Computed values

compound; case; method; remark; result
gas-phase reaction SnF4(NH2Me) → SnF4 + MeNH2; -; a collision-limit estimate on ωB97M(2)//PBE0-D3(BJ); not checked against measurements; "log10 of the upper-bound first-order rate constant (s⁻¹) in the high-pressure limit at 200 °C 3.4; log10 of the upper-bound first-order rate constant (s⁻¹) in the high-pressure limit at 300 °C 5.9; log10 of the upper-bound first-order rate constant (s⁻¹) in the high-pressure limit at 400 °C 7.6"
one Cu atom adsorbed on two Pt monolayers grown pseudomorphically on Ir(111); -; transition-state theory on RPBE with r²SCAN+rVV10's prefactor; "not checked against measurements; the added element's arrangement is assumed; only a scale, as the barrier is under 3 kT"; "hopping rate per path in the easiest direction at 250 °C 1.2e+11 s⁻¹; hopping rate per path in the easiest direction at 400 °C 2.3e+11 s⁻¹"
hydroxylated (-111) surface of monoclinic HfO₂ with 2.3 terminal and 2.3 bridging OH groups per nm²; "N atom (in C6H18HfN3O3; bonded to 2 C and Hf, and to Hf of the surface; one of 2 alike) of the adsorbed product of the step O-Hf(NMe2)3* + O3 → O-Hf(NMe2)2(NMeCH2-OOOH)* (earlier: Hf(NMe2)4 binds at O-H and loses NMe2 as HNMe2), coverage = 0.76/nm2"; r²SCAN ΔSCF on r²SCAN+rVV10 geometries; "its lab check passed, but had no case like this; the product may have lower forms"; N 1s BE (vs. E_vac of the adsorbate-free surface, one-point calibration to experiment) 403.07 eV
reaction H2* + F* → HF* + H* on Ru(0001) precovered with 5.9 I per nm²; lateral cell area: 1.02 nm²; rev-vdW-DF2; the barrier may be too high, as the path starts above the reactants' lowest state; "transition-state H–H bond length for the bond being broken 0.99 Å; forming H-F bond distance at the TS 1.26 Å; magnitude of the TS imaginary frequency with the slab atoms held fixed 728 cm-1; net atomic Bader charges summed over the adsorbate in the transition state -0.52 e; ZPE correction to Ea,fwd -0.03 eV"
gas-phase reaction SbMe2(iBu) → SbMe2 + iBu; -; r²SCAN-D4//PBE0-D3(BJ); -; bond strength as the dissociation enthalpy at T = 298 K 215.1 kJ/mol
Sr-substituted Pbca ZrO₂ (antipolar orthorhombic), Sr/(all cations) = 3.12%, compensating O vacancy site fraction = 1.56%; in-plane lattice fixed to the polar phase's (001) plane at -2% biaxial strain, most stable orientation of this phase, one Zr₃₁SrO₆₃ special quasirandom structure; DFT (PBEsol); not checked against measurements; "pseudocubic lattice parameter, shortest axis 4.954 Å; middle pseudocubic lattice parameter 5.161 Å; longest pseudocubic lattice parameter 5.270 Å"
the gas-phase dissociative ionization e⁻ + C3H8 → nPr + H⁺ + 2 e⁻; parent molecule: propane; B2GP-PLYP-D3(BJ)//ωB97X-D3(BJ); this method's mean absolute error is over its lab check's limit; thermochemical onset at 0 K 17.78 eV
bare W(110); "reaction Ta(NtBu)(NMe2)3 → Ta(NtBu)(NMe2)2* + NMe2* (Ta(NtBu)(NMe2)3 = (tert-butylimido)tris(dimethylamido)tantalum) at a full inhibitor layer of aniline (bound by aniline → C6H6N* + ½ H2; 2.0 per nm²), less one molecule per cell,, 1.48 nm² cell, gas at 10 Pa"; transition-state theory on rev-vdW-DF2//r²SCAN+rVV10; "not checked against measurements; an unconfirmed saddle; the product can fall back, so it assumes a further step that takes 1 s; with estimated vibrations"; "log10 of the net turnover frequency in s⁻¹ at 150 °C, neglecting competing reactions -0.9; log10 of the net turnover frequency in s⁻¹ at 250 °C, neglecting competing reactions -0.9; log10 of the net turnover frequency in s⁻¹ at 350 °C, neglecting competing reactions -3.6"
GaAs (F-43m) with Be on 3.12% of the Ga sites (6.9×10²⁰ cm⁻³); periodic array of neutral dopants, at the undoped r2SCAN lattice, no spin-orbit coupling; LAK on r²SCAN geometries; the same calculation in HSE06 missed its lab check; "upward shift of the absorption onset energy 0.425 eV; hole optical effective mass 0.431 m_e; unscreened free-carrier plasma energy 1.48 eV"
SiCl₃CH₃* on Si-terminated Mo₃Si(110); -; detailed balance with unit sticking on optB88-vdW//rev-vdW-DF2; the same calculation in rev-vdW-DF2 missed its lab check on binding energies; "log10 of the thermal desorption rate constant k_des in s⁻¹ at 200 °C 10.6; log10 of the thermal desorption rate constant k_des in s⁻¹ at 300 °C 11.5; log10 of the thermal desorption rate constant k_des in s⁻¹ at 400 °C 12.1"
amorphous Al2O3 with 7.2 OH per nm²; "reaction [C5H7O2]* + WCl5 → Cl* + [C5H7O2]WCl4 at a full inhibitor layer of acetylacetone (enol) (bound by Hacac + OH* → C5H7O2* + H2O; 3.6 per nm²), 1.11 nm² cell, gas at 10 Pa"; transition-state theory on r²SCAN+rVV10; "not checked against measurements; from a constrained structure, not a true saddle; one patch of a glass that a learned potential made; the slab has a lower form; the true top may be higher; with estimated vibrations"; "log10 of the forward prefactor in s⁻¹ at 400 °C, with the adsorbed state as the initial state 12.1; log10 of the surface reaction rate constant relative to the adsorbed state, k in s⁻¹, T = 400 °C -10.1"
the aqueous cleavage of the Ga-P bond of GaCl2(H2O)-PH2 (a cluster model of GaP) by HCl; 3 further explicit waters, etchant at 1 mol/L, its parts already together, a path on which the metal first binds the new group; r²SCAN-D4/SMD//B3LYP-D4; "this method missed its lab check; the metal has fewer neighbors than in many solids, so may react far more easily than its film; the metal may hold too few waters; ωB97M-V's barriers on metals are below measured ones"; "ΔG‡(25 °C, largest rise from reactants or any earlier minimum) 22.1 kJ/mol; lg(k/s⁻¹) per bond from Eyring theory at 25 °C and c(preassociated etchant) = 1 mol/L 8.9"
gaseous ZrMe(OMe)⁻; doublet, anion of: methoxo(methyl)zirconium; ωB97X-D3(BJ); -; "Hirshfeld atomic charge of Zr -0.20 e; net Hirshfeld charge on the Me ligand -0.43 e; methoxo ligand charge (Hirshfeld) -0.37 e; Hirshfeld spin density on Zr 0.99; Hirshfeld spin population on the methyl ligand 0.01; Hirshfeld spin density on the methoxy group 0.00"
cluster of 4 Ag atoms on Pt(111); no reaction with the surface; RPBE; the same calculation in r2SCAN+rVV10 missed its lab check; energy of the heaped or upright form less the flat-lying form 0.40 eV
FE BaTiO₃ (tetragonal, P4mm, (001) orientation) between the Rh-terminated faces of two RhAl(001) electrodes shorted together; 17-cation-layer film, BaO termination, CsCl-structured RhAl strained to the film lattice, abrupt monodomain model; r²SCAN+rVV10; "not checked against measurements; the electrode is strained by up to 5.7%"; "zero-field polarization along the film normal for the mid-film geometry 35.1 μC/cm²; electric displacement at the centre of the film 35.1 μC/cm²; out-of-plane strain εzz in the middle of the film (vs. bulk at the same in-plane lattice constants) 0.1 %"
amorphous multicomponent oxide with In, Ga and Zn cations in a mole ratio of 1:1:4; "Ga atom (bonded to 4 O; 3.49 Å from the defect) at an O vacancy holding one H (charge -1; as H on metal; the missing O was bonded to 1 In and 3 Zn; nearest metals Zn at 1.6 Å, Zn at 1.8 Å, In at 2.0 Å, Zn at 2.1 Å and Zn at 3.5 Å)"; DFT (r2SCAN); "such values missed their lab check; a learned potential made the glass; it may ionize in a larger cell; metals trap two of the electrons, and in HSE06 such forms are almost never as stable as charge +1"; "⁷¹Ga C_Q 15.8 MHz; EFG asymmetry parameter η 0.55"
CF₂ on a Ge(100)-(2×1) slab whose dimers each hold one OH and one H, with all OH on the same side of the row; intact molecule, surface coverage 0.78 nm^-2; rev-vdW-DF2//r²SCAN+rVV10; "not checked against measurements; at best metastable, as a reacted form is lower in r2SCAN+rVV10"; electronic adsorption energy ΔE_ads, exothermic negative -0.40 eV
amorphous multicomponent oxide with In, Ga and Zn cations in a mole ratio of 1:3:2; "O atom (bonded to 1 In, 2 Ga and 1 Zn; 2.52 Å from the defect) at an O vacancy holding one H (charge +1; as H on metal; the missing O was bonded to 1 In and 2 Ga; nearest metals Ga at 1.8 Å, In at 2.1 Å, Ga at 2.8 Å, Ga at 3.2 Å and Ga at 3.2 Å)"; DFT (r2SCAN); "not checked against measurements; a learned potential made the glass; without the cell's charged background, about 0.2 eV higher per unit of positive charge; with the core hole its sign may differ"; "O 1s binding energy shift in the initial-state approximation, relative to the O mean in the pristine film 0.15 eV; change in the atom's initial-state O 1s binding energy on introducing the defect 0.01 eV"
amorphous Ga-Zn oxide (Ga:Zn = 1:5); "O atom (bonded to 3 Zn; 3.75 Å from the defect) at interstitial H (charge +1; as a hydroxyl; nearest metals Zn at 2.4 Å, Zn at 2.6 Å, Zn at 2.6 Å, Zn at 2.6 Å and Zn at 2.7 Å)"; DFT (r2SCAN); "not checked against measurements; a learned potential made the glass; without the cell's charged background, about 0.2 eV higher per unit of positive charge; with the core hole its sign may differ"; "O 1s binding energy shift in the initial-state approximation, relative to the O mean in the pristine film -0.13 eV; change in the atom's initial-state O 1s binding energy on introducing the defect 0.08 eV"
the gas-phase oxidative addition RhCl(CO) + NH3 → RhH(NH2)Cl(CO); -; PBE0-D3(BJ)//ωB97X-D3(BJ); the same calculation in ωB97M-V missed its lab check on activation energies; TS enthalpy relative to isolated reactants (triplet surface, T = 298 K) 109.6 kJ/mol
the reaction Ta(N(CH3)2)(NH)* → Ta(HN(CH3)2)N* on N-terminated ε-TaN(10-11); -; harmonic transition-state theory on rev-vdW-DF2; this method missed its lab check on barriers; "log10 of the forward rate constant in s⁻¹ at 200 °C -2.6; log10 of the forward rate constant in s⁻¹ at 300 °C 0.3; log10 of the forward rate constant in s⁻¹ at 400 °C 2.4; log10(k_−1/s⁻¹), reverse step, T = 300 °C 3.9"
free-standing (010) slab of antipolar orthorhombic (Pbca) Hf₀.₅Zr₀.₅O₂ with 6 cation layers; Miller indices referred to a 10.0 × 5.2 × 5.1 Å cell, alternating Hf and Zr planes, under -3% biaxial strain, clean surfaces; r²SCAN on r²SCAN+rVV10 geometries; not checked against measurements; "surface energy per unit area (mean of both faces, relative to the equally strained crystal) 1.93 J/m^2; E − E_bulk(monoclinic P21/c, unstrained) 609.3 meV per cation; bulk energy difference ΔE (equally strained parent crystal minus unstrained monoclinic P21/c) 130.3 meV per cation; magnitude of the vacuum-level offset between the two faces 0.02 eV"
amorphous SiO2 with 4.1 OH per nm²; "reaction Ru(tmm)(CO)3 → Ru(tmm)(CO)2* + CO (Ru(tmm)(CO)3 = tricarbonyl(trimethylenemethane)ruthenium) at a full inhibitor layer of butyltrihydroxysilane (bound by Si(nBu)(OH)3 + H* → SiC4H11O2* + H2O; 2.8 per nm²), 1.45 nm² cell, gas at 10 Pa"; transition-state theory on r²SCAN+rVV10; "not checked against measurements; from a constrained structure, not a true saddle; one patch of a glass that a learned potential made; the final products' energy is unknown; the slab has a lower form; with estimated vibrations"; "log10 of the net turnover frequency in s⁻¹ at 150 °C, neglecting competing reactions -32.7; log10 of the net turnover frequency in s⁻¹ at 250 °C, neglecting competing reactions -26.8; log10 of the net turnover frequency in s⁻¹ at 350 °C, neglecting competing reactions -22.7"
CH₃CH(CH₃)OH(ads) → CH₃C(CH₃)OH(ads) + H(ads) on the Mo(110) surface; -; harmonic transition-state theory on optB88-vdW//rev-vdW-DF2; the same calculation in rev-vdW-DF2 missed its lab check on barriers; "log10 of the forward rate constant in s⁻¹ at 200 °C 4.2; log10 of the forward rate constant in s⁻¹ at 300 °C 5.7; log10 of the forward rate constant in s⁻¹ at 400 °C 6.8; log10 kb (s⁻¹ per site, unit coverages) at 300 °C 3.6; log10 of the reaction probability per gas-surface collision at 300 °C -2.1"